Experimentally, Ga1 Te2 Tl1 (I4/mcm) has a band gap of 1.2 eV (indirect). We ran HSE06 with spin-orbit coupling on Ga1 Te2 Tl1 (I4/mcm, #140) and found that its theoretical E_gap is 0.70 eV.
We ran r2SCAN on As1 Mn2 Te1 Tl1 (P4/mmm, #123) and found that its magnetic moment per atom is 0.00 μB/atom.
When Ca1 I2 O8 (P-1, #2) is calculated with r2SCAN, the theoretical density is 4.78 g/cc, the energy relative to the most stable decomposition products is 196 meV/atom and the E_coh per atom is 3.21 eV per atom.
We ran r2SCAN+U on Co1 F2 O5 V2 (C2/c, #15) and found that its magnetic moment per atom is 0.00 μB/atom.
When Al1 Mg1 Sb1 Se1 (Pmn21, #31) is calculated with r2SCAN+rVV10, the heat of formation is -0.79 eV per atom.
When B2 F2 O3 Sr1 (P212121, #19) is calculated with r2SCAN, the heat of formation is -3.19 eV per atom.
We ran r2SCAN on Cl3 Hg1 Rb1 (Pm-3m, #221) and found that its heat of formation is -1.37 eV per atom.
In the lab, TiS2 (P-3m1) shows a density of 3.22 g/cm³ (293 K) and a cohesive energy of 4.94 eV per atom (heats of formation). We ran PBE on TiS2 (Pa-3) and found that its theoretical density is 3.43 g/cc, its energy relative to the most stable decomposition products is 321 meV/atom, its E_coh per atom is 4.78 eV per atom and its N(EF) is 0.32 per eV per atom.
We ran PBE on Cl3 N1 Pr2 (Ibam, #72) and found that its heat of formation is -2.08 eV per atom.
We ran PBE on O4 Ru1 V1 (Cmmm, #65) and found that its compression modulus is 244 GPa.
When Sb2Te2S (Pm) is calculated with r2SCAN+rVV10, the theoretical minimum direct band gap is 0.81 eV.
We ran r2SCAN+rVV10 on Ba1 Br2 Mo1 O3 (Cm, #8) and found that its volume per atom is 21.2 A^3/atom.